Computed values

L12 Pt3In in Pm-3m, cubic, Nb on the In site, on 1 of 8 sublattice sites by PBEsol → density of states within about 0.4 eV of the Fermi level 0.601 states/eV per atom
Zr2Ir2CoNiAl2 in P-4m2, Ag substituting for Ni, 1 in 4 by optB88-vdW → density of states within about 0.4 eV of the Fermi level 0.578 states/eV per atom, spin polarisation near the Fermi level 9.48 %, largest spin moment on one atom 1.049 μB
Rh4Ni in I4/mmm, tetragonal, neutral C in an interstitial position, supercell of 25 atoms by AM05 → density of states within about 0.4 eV of the Fermi level 1.410 states/eV per atom
TiNiC in P-62m, hexagonal, neutral C vacancy (next to 3 Ni and 6 Ti), supercell of 27 atoms by PBEsol → density of states within about 0.4 eV of the Fermi level 0.598 states/eV per atom
Nb3Zr3GeSi2 in P-62m, hexagonal by HSE06 → density of states within about 0.4 eV of the Fermi level 0.466 states/eV per atom
Ni2CuTe2S4 in Cm, monoclinic by r²SCAN+rVV10 → density of states within about 0.4 eV of the Fermi level 0.524 states/eV per atom
Sc3ZnO in P63/m, hexagonal, neutral O vacancy, supercell of 30 atoms by LDA → density of states within about 0.4 eV of the Fermi level 0.949 states/eV per atom
TiV2NbO8 in Cmm2, W substituting for Nb, 1 in 4 by r²SCAN → density of states within about 0.4 eV of the Fermi level 0.260 states/eV per atom, spin polarisation near the Fermi level 99.32 %, net spin moment of the cell 13 μB, largest spin moment on one atom 1.501 μB
MgPd2Cu in P4/mmm, tetragonal, neutral Pd vacancy, supercell of 32 atoms by r²SCAN+SOC → density of states within about 0.4 eV of the Fermi level 0.263 states/eV per atom
MgPt5P in P4/mmm by HSE06 → density of states within about 0.4 eV of the Fermi level 0.292 states/eV per atom
La6SnBi in P4/mmm, tetragonal, neutral Sn-on-Bi antisite defect, supercell of 32 atoms by LDA → density of states within about 0.4 eV of the Fermi level 1.141 states/eV per atom
MoFe3Ir12 in P4/mmm, tetragonal by TM (remark: not the ground state) → density of states within about 0.4 eV of the Fermi level 0.945 states/eV per atom, spin polarisation near the Fermi level 18.73 %, largest spin moment on one atom 2.893 μB
TaW4MoN6 in P-6m2, hexagonal by rMS-RPBEl → density of states within about 0.4 eV of the Fermi level 0.466 states/eV per atom
W2MoCo3 in Pmm2, orthorhombic by HSE06 → density of states within about 0.4 eV of the Fermi level 0.703 states/eV per atom
Zr5GaSn2 in C2/c, monoclinic by r²SCAN+SOC → density of states within about 0.4 eV of the Fermi level 0.885 states/eV per atom
ordered Ta0.5Nb0.5W in F-43m, cubic by r²SCAN → density of states within about 0.4 eV of the Fermi level 0.690 states/eV per atom
Sc5PtPd2 in Fmmm, orthorhombic, neutral Pd-on-Pt antisite defect, supercell of 32 atoms by TM → density of states within about 0.4 eV of the Fermi level 1.127 states/eV per atom
YScInAl in P4mm, neutral Y-on-In antisite, 32-atom cell by r²SCAN+SOC → density of states within about 0.4 eV of the Fermi level 0.675 states/eV per atom
delta-AuSn in P63/mmc, hexagonal, Ta on the Sn site, on 1 of 16 sublattice sites by PBEsol → density of states within about 0.4 eV of the Fermi level 0.429 states/eV per atom
C15 NbCo2 in Fd-3m, cubic, Sb on the Co site, 25% Sb-doped by r²SCAN+rVV10 → density of states within about 0.4 eV of the Fermi level 1.189 states/eV per atom
Ti4Co3 in R-3, rhombohedral, Sc on the Ti site (next to 7 Co and 7 Ti), on 1 of 16 sublattice sites by BEEF-vdW → density of states within about 0.4 eV of the Fermi level 1.149 states/eV per atom, spin polarisation near the Fermi level 15.65 %, net spin moment of the cell 6.888 μB, largest spin moment on one atom 0.802 μB
TiCuAl4 in I4/mmm, tetragonal, neutral N in an interstitial position, supercell of 24 atoms by optB88-vdW → density of states within about 0.4 eV of the Fermi level 0.477 states/eV per atom
Ti3Pt2Si3 in Cmcm, Ta substituting for Ti (15-fold site), 1 in 18 by PBEsol → density of states within about 0.4 eV of the Fermi level 0.567 states/eV per atom
cubic Laves phase PuPt2, Au on the Pt site, on 1 of 16 sublattice sites by mBEEF → density of states within about 0.4 eV of the Fermi level 2.167 states/eV per atom, spin polarisation near the Fermi level 79.84 %, net spin moment of the cell 42.92 μB, largest spin moment on one atom 5.423 μB